Calculated properties

## Sn3GeS2Se6 in P3m1, +1.6% isotropic strain within the (0001) plane
r²SCANh results
calculated energy gap: 0.84 eV

## Pb2BO3Br in P321
GGA-PBEsol results
single-crystal elastic constant C13: 15.23 GPa
single-crystal elastic constant C33: 37.22 GPa
single-crystal elastic constant C44: 13.22 GPa
isotropic Poisson ratio (VRH): 0.300
longitudinal sound velocity vl (polycrystalline): 2.865 km s⁻¹
vt (polycrystal): 1.531 km s⁻¹

## Ti2SbP in P63/mmc
PET-OMAD-S (machine-learned potential) results
ΔEf: -1.00 eV/atom

## BaGaInS4 in P4/nbm
M06-2X results
calculated energy gap: 6.16 eV

## LaOF in P4/nmm, on the lattice of PrOF
GGA-PBEsol results
avg. NN distance rNN: 2.360 Å
mean bond length between the La site and its 9 nearest neighbours: 2.469 Å

## NbRhSi in F-43m
GGA-PBEsol results
remark: doubtful
static dielectric constant κ: 31.3

## V4Co4SiGe3 in P-43m
GGA-PBEsol results
mean atomic volume: 13.3 Å³/atom

## Cd2PbZnSTe3 in Amm2
GGA-PBEsol results
ΔEf: -0.29 eV/atom

## YRhNiB2C in I-4m2
GGA-PBEsol results
ab-plane ρ × λ: 22.21 10⁻¹⁶ Ω m²
out-of-plane (c-axis) ρλ product: 17.56 10⁻¹⁶ Ω m²
isotropic Poisson ratio (VRH): 0.328
longitudinal sound velocity vl (polycrystalline): 6.820 km s⁻¹
vt (polycrystal): 3.447 km s⁻¹
θD^el: 513.2 K

## CrB-type VB, +2.4% isotropic strain within the (100) plane
r²SCAN+D3(BJ) results
electronic density of states near the Fermi level (within about 0.2 eV): 0.304 states/eV per atom
average vF: 4.111 10⁵ m/s
E_strain: 20.78 meV per atom
avg. in-plane stress (+ = tension): 15.09 GPa

## Hf4AsN2S in P-6m2, lattice fixed to that of Hf4AuN2S
GGA-PBEsol results
electronic density of states near the Fermi level (within about 0.2 eV): 0.395 states/eV per atom

## Ag2CdO4 in I41/a
r²SCAN results
me*: 2.50 mₑ

## VO2 in Fm-3m
r²SCAN results
remark: doubtful
wavenumber of the lowest-lying optical phonon at the Brillouin zone centre (negative if imaginary): -126.6 cm^-1

## ScInCdSe3 in Cmcm, on the lattice of ScInZnSe3
r²SCAN results
remark: without LO-TO splitting
maximum zone-center phonon frequency (no LO-TO splitting): 263 cm^-1

## In3AlO6 in P-6m2, under uniaxial strain of -0.8% in the [11-20] direction
DD-r²SCANH results
calculated energy gap: 3.62 eV

## thortveitite-type In2Ge2O7, +1.5% isotropic strain within the (001) plane
r²SCAN+D3(BJ) results
remark: without LO-TO splitting
maximum zone-center phonon frequency (no LO-TO splitting): 1013 cm^-1

## Lu3GaN in Pm-3m
SCAN results
mean atomic volume: 18.9 Å³/atom

## GeSbF5 in C2/c
r²SCAN results
remark: doubtful
directionally averaged hole effective mass (harmonic mean): 0.894 mₑ

## K5AuAs2 in R-3m
TPSSh results
calculated direct gap Eg,dir: 1.557 eV

## LaScCu2O2Te2 in P4mm
GGA-PBEsol results
remark: without LO-TO splitting
maximum zone-center phonon frequency (no LO-TO splitting): 449 cm^-1

## Hg2Ge2P3Sb in C2, lattice fixed to that of Hg2Ge2P3As
r²SCAN results
wavenumber of the lowest-lying optical phonon at the Brillouin zone centre (negative if imaginary): 27.93 cm^-1

## ZnCu3O4 in Pm-3m
r²SCAN+D3(BJ) results
density ρ: 7.224 g/cm^3
avg. NN distance rNN: 2.095 Å
unit-cell parameter a: 4.190 Å
average distance d_avg from Zn to the 6 nearest atoms: 2.095 Å
average distance d_avg from Cu to the 6 nearest atoms: 2.095 Å

## Mn3ZnS2Te2 in Pm, +3.6% shear strain between [001] and [010]
r²SCAN results
total magnetic moment per atom: 0.00 μ_B/atom

## Ga2AlAs3 in P3m1
PET-OMat-S (machine-learned potential) results
wavenumber of the lowest-lying optical phonon at the Brillouin zone centre (negative if imaginary): 38.00 cm^-1

## Mg4Bi2AsPO12 in Amm2, P = 1.5 GPa
M06-SX results
calculated energy gap: 5.38 eV

## CaPdBi2O6 in R3
SevenNet-l3i5 (machine-learned potential) results
remark: without LO-TO splitting
maximum zone-center phonon frequency (no LO-TO splitting): 517 cm^-1

## MgZnSSe in P4/mmm
MS-B86bl results
mean atomic volume: 18.6 Å³/atom

## AuAsTe4 in C2/m, P = 6 GPa
SCAN+rVV10 results
electronic density of states near the Fermi level (within about 0.2 eV): 0.409 states/eV per atom

## YClBr2 in C2/m, +2.25% biaxial strain in (001), no Poisson relaxation
HSE06+D3 results
calculated energy gap: 5.44 eV

## Sc4Zn3CdSn4 in Imm2
GGA-PBEsol results
average distance d_avg from Cd to the 3 nearest atoms: 2.731 Å

## LiCuGa2O4 in P-6m2
r²SCAN results
wavenumber of the lowest-lying optical phonon at the Brillouin zone centre (negative if imaginary): -215.7 cm^-1

## CaSc2Te3 in P-3m1
SevenNet-l3i5 (machine-learned potential) results
arithmetic mean of the Voigt and Reuss shear moduli: 23.52 GPa
E_VRH: 61.26 GPa
single-crystal elastic constant C11: 79.92 GPa
single-crystal elastic constant C12: 32.17 GPa
single-crystal elastic constant C13: 40.77 GPa
single-crystal elastic constant C33: 78.88 GPa